Within r2SCAN meta-GGA, tetragonal Ag2SrP4O12 (P4/nbm, No. 125) (temperature: 300 K) is found to have a median MFP of heat-carrying phonons of 4.6 nm, a median group velocity v_g of the heat carriers of 1.9 km/s and a median phonon scattering time for heat-carrying modes of 2.8 ps. rhombohedral NiKAsO4 (R-3, No. 148) was studied in r2SCAN+U, where its avg. on-site spring constant k of K equals 43 N/m, its avg. on-site spring constant k of Ni equals 206 N/m, its avg. on-site spring constant k of As equals 761 N/m and its avg. on-site spring constant k of O equals 252 N/m. Within r2SCAN meta-GGA, NaClO3 (P213) (remark: signs depend on the cell's orientation) is found to have a r41 (ionic) of -0.44 pm/V. Within HSE06 with spin–orbit coupling, orthorhombic Ag3LiO2 (Ibam, No. 72) is found to have an intrinsic Seebeck coefficient at 900 K with DOS scattering of -401 uV/K. monoclinic bismuth tribromide (C2/m, No. 12) was studied in r2SCAN and r2SCAN+rVV10, where its ε_∞ equals 4.55, its ionic contribution to the dielectric constant equals 7.02, its real part of the refractive index equals 2.13, its optical anisotropy Δn equals 0.248, its below-gap reflectance equals 0.131 and its electronic polarizability equals 18.3 Å³ per formula unit. Electron carriers in half-Heusler AlLiSi was studied in HSE06 with spin–orbit coupling, where its Seebeck coefficient α for a doping density of 1e+18/cm³ at 300 K equals -431 uV/K, its Seebeck coefficient α for a doping density of 1e+19/cm³ at 300 K equals -238 uV/K, its Seebeck coefficient α for a doping density of 1e+20/cm³ at 300 K equals -83 uV/K and its Seebeck coefficient α for a doping density of 1e+21/cm³ at 300 K equals -25 uV/K. rhombohedral InGeTe3 (R-3, No. 148) was studied in r2SCAN and r2SCAN+rVV10, where its total (electronic + ionic) dielectric constant equals 17.9. Within r2SCAN meta-GGA, hexagonal Cu4Zr3Si2 (P-62m, No. 189) is found to have a vibrational free energy at 50 K of 37 meV atom⁻¹, a vibrational free energy at 100 K of 35 meV atom⁻¹, a vibrational free energy at 200 K of 20 meV atom⁻¹, a vibrational free energy at 298 K of -5 meV atom⁻¹, a vibrational free energy at 600 K of -125 meV atom⁻¹ and a vibrational free energy at 1000 K of -342 meV atom⁻¹. Y3SbO7 (Cmcm) was studied in r2SCAN meta-GGA, where its vibrational free energy at 50 K equals 64 meV atom⁻¹, its vibrational free energy at 100 K equals 63 meV atom⁻¹, its vibrational free energy at 200 K equals 53 meV atom⁻¹, its vibrational free energy at 298 K equals 37 meV atom⁻¹, its vibrational free energy at 600 K equals -51 meV atom⁻¹ and its vibrational free energy at 1000 K equals -224 meV atom⁻¹. Within r2SCAN meta-GGA, orthorhombic ordered Mg0.75Hg0.25S (Pmn21, No. 31) (temperature: 300 K) is found to have a cubic-to-harmonic force ratio in percent at classical thermal displacements of 24, a percent 4-phonon contribution to τ⁻¹ of heat-carrying phonons of 22 and a percentage contribution of tunneling to thermal conductivity of 5. Be3(PO4)2·2H2O (C2/c) was studied in r2SCAN meta-GGA, where its ε_∞ equals 2.43, its ionic contribution to the dielectric constant equals 3.15, its real part of the refractive index equals 1.56, its optical anisotropy Δn equals 0.014, its below-gap reflectance equals 0.048 and its electronic polarizability equals 13.4 Å³ per formula unit. Within HSE06 with spin–orbit coupling, electron carriers in tetragonal Au2BaF12 (P-4m2, No. 115) is found to have a Seebeck coefficient α for a doping density of 1e+18/cm³ at 300 K of -634 uV/K, a Seebeck coefficient α for a doping density of 1e+19/cm³ at 300 K of -436 uV/K, a Seebeck coefficient α for a doping density of 1e+20/cm³ at 300 K of -247 uV/K and a Seebeck coefficient α for a doping density of 1e+21/cm³ at 300 K of -93 uV/K.